First-principles data

PBEsol ΔSCF on HSE06 geometries gives a Si atom (bonded to 3 O at 1.62 to 1.68 Å and 1 Si at 2.48 Å; 1.3 Å from the defect's centre; 3.9 Å into the amorphous SiO2 from the interface) at an O vacancy (charge 0; 5.1 Å into the amorphous SiO2 from the interface) in a stack of SiO₂/Si₃N₄ interface (remark: atoms' shifts narrowly missed their lab check; one small model of the interface; the frozen core made Si's shifts 12% too large in test molecules; includes this model's interface dipole) a core-level Si 2p binding-energy shift (relative to the mean line inside the amorphous Si3N4 without the defect) of 0.97 eV, an initial-state part of the Si 2p shift (relative to the mean line inside the amorphous Si3N4 without the defect) of 0.49 eV and a final-state (screening) part of the Si 2p shift (relative to the mean line inside the amorphous Si3N4 without the defect) of 0.48 eV. HSE06 ΔSCF gives a Si atom (bonded to 3 C at 1.90 to 1.96 Å and 1 Si at 2.52 Å; 2.2 Å from the defect's centre; 0.6 Å into the 4H-SiC from the interface) at an O vacancy with added H (charge -1; 0.8 Å into the amorphous SiO2 from the interface) in a stack of 4H-SiC(112̄0)/SiO₂ interface structure (remark: atoms' shifts narrowly missed their lab check; one small model of the interface; its carriers may lie in a trap of the stack's own; the passivant doesn't stay bonded at the defect; the frozen core made Si's shifts 12% too large in test molecules) a core-level Si 2p binding-energy shift (relative to the mean line inside the 4H-SiC without the defect) of -0.57 eV. LAK ΔSCF on r2SCAN geometries predicts that a Si atom (bonded to 3 O at 1.61 to 1.67 Å and 1 Si at 2.51 Å; 1.2 Å from the defect's centre; 3.5 Å into the amorphous SiO2 from the electrode's outer plane) at an O vacancy (3.8 Å into the amorphous SiO2 from the electrode's outer plane) in a stack of Ru(0001)/a-SiO₂/Ru(0001) stack with 1.1 extra O atoms per nm² (remark: atoms' shifts narrowly missed their lab check; one small model of the interface; the shift's zero is unsure by a few tenths of an eV; the frozen core made Si's shifts 12% too large in test molecules) has a core-level Si 2p binding-energy shift (relative to the mean line 3 to 5.5 Å from the metal in the amorphous SiO2 without the defect) of -1.68 eV. HSE06 ΔSCF predicts that a Si atom (bonded to 3 O at 1.63 to 1.70 Å and 1 Si at 2.40 Å; 1.3 Å from the defect's centre; 0.7 Å into the amorphous SiO2 from the interface) at an O vacancy (charge 0; 1.9 Å into the amorphous SiO2 from the interface) in a stack of orthorhombic Hf0.5Zr0.5O2(100) on amorphous SiO2 (remark: atoms' shifts narrowly missed their lab check; one small model of the interface; the alloy is an ordered stand-in; the frozen core made Si's shifts 12% too large in test molecules) has a core-level Si 2p binding-energy shift (relative to the same atom without the defect) of -0.47 eV. r2SCAN ΔSCF on HSE06 geometries predicts that a Si atom (bonded to 3 N at 1.76 to 1.87 Å and 1 Si at 2.50 Å; 2.1 Å from the defect's centre; 1.1 Å into the amorphous Si3N4 from the interface) at an N vacancy (charge -1; 1.2 Å into the amorphous Si3N4 from the interface) in a stack of Si₃N₄/Si(111) (remark: atoms' shifts narrowly missed their lab check; one small model of the interface; the frozen core made Si's shifts 12% too large in test molecules) has a core-level Si 2p binding-energy shift (relative to the same atom without the defect) of -2.03 eV. r2SCAN ΔSCF on HSE06 geometries gives a Si atom (bonded to 3 Si at 2.35 to 2.41 Å; 2.2 Å from the defect's centre; 7.3 Å into the Si0.75Ge0.25 from the Si0.75Ge0.25/SiO2 interface at the channel's lower face) at a Si vacancy (charge -1; spin moment 1 μB; 7.3 Å into the Si0.75Ge0.25 from the Si0.75Ge0.25/SiO2 interface at the channel's upper face) in a stack of HfO2/SiO2 on Si0.75Ge0.25(001) strained to Si (remark: atoms' shifts narrowly missed their lab check; one small model of the interface; the alloy is an ordered stand-in; the mean of any spin-split line; includes a move of the unpaired electrons, which photoemission may not show; the frozen core made Si's shifts 12% too large in test molecules) a core-level Si 2p binding-energy shift (relative to the same atom without the defect) of -0.89 eV. HSE06 ΔSCF gives a Si atom (bonded to 2 Si at 2.36 to 2.49 Å and 1 Ge at 2.40 Å; 2.0 Å from the defect's centre; 2.1 Å into the Si0.5Ge0.5 from the interface) at a Ge vacancy (charge 0; 3.5 Å into the Si0.5Ge0.5 from the interface) in a stack of coherently strained Si₀.₅Ge₀.₅ on (001) silicon (remark: atoms' shifts narrowly missed their lab check; one small model of the interface; the frozen core made Si's shifts 12% too large in test molecules) a core-level Si 2p binding-energy shift (relative to the same atom without the defect) of 0.08 eV. HSE06 ΔSCF predicts that a Si atom (bonded to 4 O at 1.60 to 1.67 Å; 2.3 Å from the defect's centre; 1.7 Å into the amorphous SiO2 from the interface) at interstitial H (charge +1; 1.4 Å into the amorphous SiO2 from the interface) in a stack of orthorhombic HfO₂(100)/amorphous SiO₂ stack (remark: atoms' shifts narrowly missed their lab check; one small model of the interface; the frozen core made Si's shifts 12% too large in test molecules) has a core-level Si 2p binding-energy shift (relative to the same atom without the defect) of 1.31 eV. r2SCAN ΔSCF predicts that the hafnium-silicon pair (Hf_Y–Si_Y) in cubic yttrium oxide (charge -2, on the Y site with 6 O at 2.25 to 2.33 Å and the Y site with 6 O at 2.28 Å, atom: Si with 2 O at 1.77 to 1.81 Å, part of the defect) (remark: such values missed their lab check; the frozen core may make Si's shifts 10 to 20% too large) has a core-level Si 2p binding-energy shift (relative to Si on Y's site at charge +1) of -4.23 eV, an initial-state part of the Si 2p shift (relative to Si on Y's site at charge +1) of -3.09 eV and a final-state (screening) part of the Si 2p shift (relative to Si on Y's site at charge +1) of -1.14 eV. HSE06 ΔSCF gives a Si atom (bonded to 4 N at 1.68 to 1.89 Å; 3.3 Å from the defect's centre; 5.0 Å into the amorphous Si3N4 from the interface at the N face (000-1) of Al0.25Ga0.75N) at an N vacancy (charge +3; 3.7 Å into the amorphous Si3N4 from the interface at the N face (000-1) of Al0.25Ga0.75N) in a stack of Si3N4 on the polar faces of Al0.25Ga0.75N (remark: atoms' shifts narrowly missed their lab check; one small model of the interface; includes a wider rearrangement of the stack; atoms move off their sites; a bond of the stack has broken; the frozen core made Si's shifts 12% too large in test molecules) a core-level Si 2p binding-energy shift (relative to the same atom without the defect) of 1.37 eV. PBEsol ΔSCF on HSE06 geometries predicts that a Si atom (bonded to 1 F at 1.61 Å and 3 Si at 2.33 to 2.37 Å; bonded to the added F; 0.6 Å into the Si from the interface) at a Si dangling bond (backed by three Si, a model of the Pb1 centre) with added F (charge 0; at the interface) in a stack of nitrided Si(001)/SiO₂ stack (remark: atoms' shifts narrowly missed their lab check; one small model of the interface; the frozen core made Si's shifts 12% too large in test molecules) has a core-level Si 2p binding-energy shift (relative to the same atom without the defect) of 0.92 eV, an initial-state part of the Si 2p shift (relative to the same atom without the defect) of 0.82 eV and a final-state (screening) part of the Si 2p shift (relative to the same atom without the defect) of 0.10 eV. HSE06 ΔSCF predicts that a Si atom (bonded to 1 H at 1.58 Å, 1 O at 1.66 Å, 1 F at 1.70 Å and 2 Si at 2.34 to 2.39 Å; bonded to the added F; 0.9 Å into the Si from the interface) at a regular Si-Si bond with added F (charge -1; 1.0 Å into the Si from the interface) in a stack of Si4O5N2 on Si(001) (remark: atoms' shifts narrowly missed their lab check; one small model of the interface; atoms move off their sites; a bond of the stack has broken; the frozen core made Si's shifts 12% too large in test molecules) has a core-level Si 2p binding-energy shift (relative to the mean line inside the Si without the defect) of 0.56 eV. r2SCAN ΔSCF gives the silicon-silicon pair (Si_Hf–Si_Hf) in monoclinic hafnium oxide (space group P2₁/c, no. 14) (charge -2, atom: Si with 3 O at 1.76 to 1.81 Å, part of the defect) (remark: such values missed their lab check; the frozen core may make Si's shifts 10 to 20% too large) a core-level Si 2p binding-energy shift (relative to Si on Hf's site at charge 0) of -3.15 eV, an initial-state part of the Si 2p shift (relative to Si on Hf's site at charge 0) of -2.82 eV and a final-state (screening) part of the Si 2p shift (relative to Si on Hf's site at charge 0) of -0.33 eV. r2SCAN ΔSCF predicts that B on C's site next to S on C's site in 4H-SiC (space group P63mc) (4H polytype, charge -1, on the C site with 4 Si at 1.88 to 1.90 Å and the C site with 4 Si at 1.89 Å, atom: Si with 2 C at 1.85 to 1.86 Å, 1 B at 1.87 Å and 1 S at 2.18 Å, 1.9 Å from the defect) (remark: such values missed their lab check; the frozen core may make Si's shifts 10 to 20% too large) has a core-level Si 2p binding-energy shift (relative to the same site in the perfect crystal) of -0.59 eV, a core-level Si 2p binding-energy shift (relative to the mean over Si's sites in the perfect crystal) of -0.57 eV, an initial-state part of the Si 2p shift (relative to the same site in the perfect crystal) of -0.49 eV and a final-state (screening) part of the Si 2p shift (relative to the same site in the perfect crystal) of -0.10 eV. r2SCAN ΔSCF on HSE06 geometries predicts that a Si atom (bonded to 3 O at 1.60 to 1.65 Å and 1 Si at 2.39 Å; 1.3 Å from the defect's centre; 6.2 Å into the amorphous HfSiO4 from the interface) at an O vacancy (charge 0; 5.7 Å into the amorphous HfSiO4 from the interface) in a stack of HfSiO₄/Si(001) (remark: atoms' shifts narrowly missed their lab check; one small model of the interface; the frozen core made Si's shifts 12% too large in test molecules) has a core-level Si 2p binding-energy shift (relative to the same atom without the defect) of -0.59 eV. HSE06 ΔSCF on r2SCAN geometries predicts that Pt on Si's site next to interstitial Na in diamond cubic Si (space group Fd-3m) (charge +1, atom: Si with 3 Si at 2.30 to 2.51 Å, 1 Pt at 2.39 Å and 1 Na at 2.58 Å, 2.4 Å from the defect) (remark: such values missed their lab check; the ground state's spin is unsure; one k-point can split like atoms by about 0.3 eV; the frozen core may make Si's shifts 10 to 20% too large) has a core-level Si 2p binding-energy shift (relative to the perfect crystal) of 0.48 eV. HSE06 ΔSCF on r2SCAN geometries predicts that the arsenic-silicon pair (As_Ga–Si_Ga) in GaAs (gallium arsenide) (charge +1, atom: Si with 4 As at 2.32 to 2.40 Å, part of the defect) (remark: such values missed their lab check; one k-point can split like atoms by about 0.3 eV; the frozen core may make Si's shifts 10 to 20% too large) has a core-level Si 2p binding-energy shift (relative to Si on Ga's site at charge +1) of -0.22 eV. HSE06 ΔSCF predicts that a Si atom (bonded to 3 O at 1.62 to 1.63 Å and 1 Si at 2.35 Å; 2.1 Å from the defect's centre; 0.8 Å into the amorphous SiO2 from the SiO2/Hf0.5Zr0.5O2 interface nearest the channel's lower face) at an O vacancy (charge 0; 0.8 Å into the amorphous SiO2 from the SiO2/Hf0.5Zr0.5O2 interface nearest the channel's lower face) in a stack of Hf0.5Zr0.5O2/SiO2 on Si(001) (remark: atoms' shifts narrowly missed their lab check; one small model of the interface; atoms move off their sites; the frozen core made Si's shifts 12% too large in test molecules; includes this model's interface dipole) has a core-level Si 2p binding-energy shift (relative to the mean line inside the Si without the defect) of 2.49 eV. PBEsol ΔSCF on r2SCAN geometries predicts that the silicon-silicon pair (Si_Ge–Si_Ge) in hexagonal germanium dioxide (charge 0, atom: Si with 4 O at 1.62 to 1.63 Å, part of the defect) (remark: such values missed their lab check; the frozen core may make Si's shifts 10 to 20% too large) has a core-level Si 2p binding-energy shift (relative to Si on Ge's site at charge 0) of 0.07 eV. r2SCAN ΔSCF on HSE06 geometries predicts that a Si atom (bonded to 2 N at 1.74 to 1.76 Å and 2 Si at 2.29 to 2.43 Å; 1.0 Å from the defect's centre; 2.6 Å into the amorphous Si2N2O from the interface) at an N vacancy (charge -1; 3.2 Å into the amorphous Si2N2O from the interface) in a stack of Si2N2O on Si(001) (remark: atoms' shifts narrowly missed their lab check; one small model of the interface; the frozen core made Si's shifts 12% too large in test molecules) has a core-level Si 2p binding-energy shift (relative to the same atom without the defect) of -1.43 eV. PBEsol ΔSCF on HSE06 geometries gives a Si atom (bonded to 4 N at 1.69 to 1.81 Å; 1.7 Å from the defect's centre; 3.0 Å into the amorphous Si3N4 from the interface at the N face (000-1) of GaN) at an N vacancy (charge +3; 4.0 Å into the amorphous Si3N4 from the interface at the N face (000-1) of GaN) in a stack of Si₃N₄ on polar GaN surfaces (remark: atoms' shifts narrowly missed their lab check; one small model of the interface; the frozen core made Si's shifts 12% too large in test molecules) a core-level Si 2p binding-energy shift (relative to the same atom without the defect) of 1.94 eV, an initial-state part of the Si 2p shift (relative to the same atom without the defect) of 2.00 eV and a final-state (screening) part of the Si 2p shift (relative to the same atom without the defect) of -0.06 eV. r2SCAN ΔSCF predicts that Si on B's site next to a vacancy of B in BN (space group F-43m) (charge -2, atom: Si with 4 N at 1.61 to 1.74 Å, part of the defect) (remark: such values missed their lab check; the frozen core may make Si's shifts 10 to 20% too large) has a core-level Si 2p binding-energy shift (relative to Si on B's site at charge +1) of -2.41 eV, an initial-state part of the Si 2p shift (relative to Si on B's site at charge +1) of -2.40 eV and a final-state (screening) part of the Si 2p shift (relative to Si on B's site at charge +1) of -0.01 eV. HSE06 ΔSCF gives a Si atom (bonded to 1 H at 1.67 Å and 4 Si at 2.35 to 2.53 Å; bonded to the added H; 8.4 Å into the Si from the interface) at interstitial H (charge -1; 7.4 Å into the Si from the interface) in a stack of Al₂O₃/Si(001) (remark: atoms' shifts narrowly missed their lab check; one small model of the interface; the frozen core made Si's shifts 12% too large in test molecules) a core-level Si 2p binding-energy shift (relative to the mean line inside the Si without the defect) of -0.45 eV.